| Compound | Space group | Case | Theory | Remark | Result | measured |
|---|---|---|---|---|---|---|
| LaScO3 | R-3c, rhombohedral | under 6 GPa pressure | GGA-PBEsol | - | CBM effective mass 1.01 m_0 | - |
| Ag3NaS2 | Ibam, orthorhombic | - | DFT-LDA | - | CBM effective mass 0.60 m_0 | - |
| Hf3SiO8 | C2/m, monoclinic | -1% equibiaxial strain in (010) | GGA-PBE | - | hole effective mass (harmonic mean over directions) 2.384 m_0; energy relative to the unstrained structure 2.911 meV per atom; mean in-plane stress σ∥ (positive = tensile) -3.833 GPa | - |
| ZrTi3O8 | P-4m2, tetragonal | under 16 GPa pressure | GGA-PBE | - | computed band-gap energy 1.97 eV | - |
| Zr2WMoN4 | Cm, monoclinic | - | r²SCAN+rVV10 | doubtful: it includes the strain energy of another functional's geometry | ΔEf -1.08 eV/atom | - |
| Sn3Ge3N8 | P-6, hexagonal | +3% equibiaxial strain in (0001) | r²SCAN | - | computed band-gap energy 0.45 eV | - |
| Ba4PbO5 | I4/mmm, tetragonal | at the lattice parameters of Ba4CaO5 | GGA-PBE | - | computed band-gap energy 1.21 eV | - |
| Sc2InAl2N5 | R-3m, rhombohedral | +3% shear deformation between [11-20] and [1-100] | GGA-PBE | doubtful | CBM effective mass 0.40 m_0 | - |
| SnSSe | Cc, monoclinic | -0.8% [010] uniaxial strain | r²SCAN | doubtful | hole effective mass (harmonic mean over directions) 0.609 m_0 | - |
| Li2MnZrF8 | I-4 | - | PBE+U | - | ΔEf -3.55 eV/atom | - |
| Pd | Fm-3m | -3% biaxial strain in the (110) plane | r²SCAN | - | mean density of states in a window of roughly ±0.2 eV centred on EF 1.875 states/eV per atom; mean magnitude of the group velocity on the Fermi surface 3.257 10⁵ m/s; energy relative to the unstrained structure 17.05 meV per atom; mean in-plane stress σ∥ (positive = tensile) -6.229 GPa | - |
| 4H-SiC | - | -2% [0001] uniaxial strain | HSE | - | computed minimum vertical band gap 4.459 eV | unstrained SiC (cubic, F-43m): smallest direct gap 6.0 eV (300 K) |